{"formula": "Ti3SiO", "sg": "Cmcm, no. 63", "case": "fluorine dopant on an oxygen site, 1 in 6", "xc": "DFT (PBEsol)", "density of states N(E) averaged over approximately E_F ± 0.4 eV [states/eV per atom]": 0.560}
{"formula": "FeCo3Pt4 intermetallic", "sg": "I4/mmm, no. 139", "case": "copper dopant on a cobalt site (next to 4 Co and 8 Pt), 1 in 12", "xc": "DFT (r2SCAN)", "density of states N(E) averaged over approximately E_F ± 0.4 eV [states/eV per atom]": 0.641, "spin polarization near E_F [%]": -53.43, "total spin moment m_s of the cell [Bohr magnetons]": 40.77, "maximum local spin moment [Bohr magnetons]": 3.291}
{"formula": "Mn5Si3-type Zr5Si3", "sg": "P63/mcm", "xc": "SCAN+rVV10", "density of states N(E) averaged over approximately E_F ± 0.4 eV [states/eV per atom]": 0.487}
{"formula": "La2AgGa2 intermetallic", "sg": "C2/m, no. 12", "xc": "hybrid DFT (HSE06)", "density of states N(E) averaged over approximately E_F ± 0.4 eV [states/eV per atom]": 0.601}
{"formula": "Mg7Au2In intermetallic", "sg": "I4/mmm, no. 139", "case": "neutral indium-site vacancy, 50-atom cell", "xc": "AM05", "density of states N(E) averaged over approximately E_F ± 0.4 eV [states/eV per atom]": 0.381}
{"formula": "Ga3Al5N7As", "sg": "Cm, no. 8", "case": "tin dopant on a gallium site (site 1 of 3), 1 in 6", "xc": "DFT (r2SCAN)", "density of states N(E) averaged over approximately E_F ± 0.4 eV [states/eV per atom]": 0.071}
{"formula": "iridium germanide IrGe4", "sg": "P3_121, no. 152", "case": "ruthenium dopant on an iridium site, 1 in 6", "xc": "optB88-vdW", "density of states N(E) averaged over approximately E_F ± 0.4 eV [states/eV per atom]": 0.261}
{"formula": "lanthanum zirconium oxide La6ZrO12", "sg": "R-3, no. 148", "case": "neutral oxygen-site vacancy (next to 1 Zr), 38-atom cell", "xc": "r²SCAN+rVV10", "density of states N(E) averaged over approximately E_F ± 0.4 eV [states/eV per atom]": 0.862}
{"formula": "Mg2InBi", "sg": "P4/mmm", "case": "Pb substituting for Bi, 1 in 8", "xc": "hybrid DFT (HSE06)", "density of states N(E) averaged over approximately E_F ± 0.4 eV [states/eV per atom]": 0.336}
{"formula": "Ni9HfTi8", "sg": "P31m", "xc": "OFR2", "density of states N(E) averaged over approximately E_F ± 0.4 eV [states/eV per atom]": 1.146}
{"formula": "TaW3SSe7", "sg": "Cm", "case": "neutral W vacancy (next to 2 S and 4 Se), 24-atom cell", "xc": "rev-vdW-DF2", "remark": "doubtful: the average over energy may be far from the value at the Fermi level itself, and can even change the other way", "density of states N(E) averaged over approximately E_F ± 0.4 eV [states/eV per atom]": 0.423}
{"formula": "ScFeAl5 intermetallic", "sg": "P4/mmm, no. 123", "case": "nickel dopant on an iron site, 1 in 4", "xc": "DFT (r2SCAN)", "density of states N(E) averaged over approximately E_F ± 0.4 eV [states/eV per atom]": 0.364}